Computed values

Compound & Symmetry & Functional & Density [g/cm³] & Energy above competing phases [meV/atom] & Cohesive energy [eV/atom] \\
\hline
SrAs2Te & Cmcm & r2SCAN+rVV10 & 5.03 & 31 & 3.63 \\